First-principles data

ordered K0.5Na0.5HTe (Pm, monoclinic), +2.4% [010] uniaxial strain
functional: GW (G0W0@PBE)
calculated smallest direct gap: 3.739 eV

LaGeNO2 (Pmma, orthorhombic)
functional: MACE-MPA-0 (machine-learned potential)
bulk modulus: 165 GPa